| Crystal | Space group | Functional | Result |
|---|---|---|---|
| YPd2In intermetallic | No. 194 | r²SCAN | shear modulus 34.5 GPa; Young's modulus 93.5 GPa; Poisson ratio 0.36; density 8.56 g/cm³; hydrostatic bulk modulus 109 GPa; universal anisotropy index 0.04 |
| La2PdAu3Sn2 intermetallic | No. 156 | r²SCAN | electrons per atom (filled shells, Au 5d) 9.6; band centre from the Fermi level (filled shells, Au 5d) -4.76 eV; electrons per atom (filled shells, Sn 5s) 1.5; band centre from the Fermi level (filled shells, Sn 5s) -7.40 eV; electrons per atom (filled shells, Sn 5p) 2.9; band centre from the Fermi level (filled shells, Sn 5p) -2.60 eV |
| KAmHP3O10 | No. 2 | r²SCAN | mean Bader charge (K) 0.91 e; mean Bader charge (Am) 2.29 e; mean Bader charge (H) 0.67 e; mean Bader charge (P) 3.87 e; mean Bader charge (O) -1.55 e |
| magnesium zinc molybdenum nitride Mg2ZnMoN4 | No. 121 | r2SCAN shifted to the HSE06 gap | refractive index at 589 nm (across c) 2.58; refractive index at 589 nm (along c) 2.41 |